SnGeO4 (Cmmm), O-site As (next to 2 Ge and 1 Sn), 1/16 substitution by MACE-MPA-0+D3(BJ) (machine-learned potential) -> substitution energy 7.02 eV
SrMg2CrN4 (Pmn21), P substituting for N (site 1 of 3), 1 in 16 by r²SCAN -> substitution energy 1.07 eV
Mg2Ir2Si (C2/m), Ir-site Ag, 1/12 substitution by GGA-PBEsol -> substitution energy 1.63 eV
Ti5Ni7 (P-3m1), Cu substituting for Ni (12-fold site), 1 in 21 by r²SCAN -> substitution energy 0.61 eV
C15 HfCo2 (Fd-3m), Ni substituting for Co, 1 in 16 by MACE-MPA-0 (machine-learned potential) -> substitution energy -0.26 eV
NiCuZnAl (P4mm), Al-site Sn, 1/8 substitution by PET-OMat-S (machine-learned potential) -> substitution energy 1.37 eV
Cd5Zn3S7Se (P3m1), P substituting for S (site 5 of 7), 1 in 21 by HSE (remark: doubtful: it includes the strain energy of another functional's geometry) -> substitution energy 2.86 eV
BaAuGe (P2_13), Ge-site Sb, 1/8 substitution by r2SCAN+SOC (remark: doubtful: it includes the strain energy of another functional's geometry) -> substitution energy -0.42 eV
CaSi3 (I4/mmm), Ca-site Ti (17-fold site), 1/16 substitution by GGA-PBEsol -> substitution energy 1.20 eV
Zr4SnS8 (R-3m), Zr-site Ta (site 1 of 2), 1/8 substitution by r²SCAN -> substitution energy 2.41 eV
Al6AsSb5 (Cm), Te substituting for Sb (site 4 of 5), 1 in 30 by MACE-MPA-0 (machine-learned potential) -> substitution energy -0.22 eV
rhombohedral perovskite LaCuO3, Cu-site P, 1/8 substitution by GGA-PBEsol (remark: doubtful) -> substitution energy -5.89 eV
TaPt3Se8 (P-3m1), Se-site Cl (site 2 of 4), 1/24 substitution by OFR2 (remark: doubtful: it includes the strain energy of another functional's geometry) -> substitution energy 0.39 eV
lanthanum orthoantimonate (C2/c), La-site Sr, 1/8 substitution by SevenNet-l3i5 (machine-learned potential) -> substitution energy 3.00 eV
Mg2Pb5Se7 (P-1), Mg-site Na, 1/4 substitution by HSE (remark: doubtful: it includes the strain energy of another functional's geometry) -> substitution energy 0.90 eV
CrMn2AuN (P2), Au-site Sb, 1/6 substitution by MACE-MPA-0 (machine-learned potential) (remark: doubtful) -> substitution energy 0.61 eV
antiperovskite La3AlN, Al-site Ga, 1/8 substitution by r2SCAN+SOC -> substitution energy -0.35 eV
FeIr3 (P4/mmm), Fe-site Be, 1/8 substitution by GGA-PBEsol -> substitution energy 0.16 eV
åkermanite-type Sr2CuSi2O7, Cu-site Li, 1/4 substitution by GGA-PBEsol -> substitution energy -2.38 eV
MgIrZn2 (I4/mmm), Pt substituting for Ir, 1 in 9 by r2SCAN+rVV10+SOC (remark: doubtful: it includes the strain energy of another functional's geometry) -> substitution energy -0.90 eV
Ge9Si5 (Cm), Ge-site Sb (site 2 of 9), 1/27 substitution by r²SCAN -> substitution energy 1.22 eV
SrCa2As2 (P-3m1), Mg substituting for Ca, 1 in 12 by PET-OMat-S (machine-learned potential) -> substitution energy 0.67 eV
Zr6FeAs2 (P31m), As-site Ge, 1/6 substitution by GGA-PBEsol -> substitution energy 0.78 eV
ZrNb3CN3 (P3m1), N-site P (site 1 of 3), 1/12 substitution by HSE -> substitution energy 2.90 eV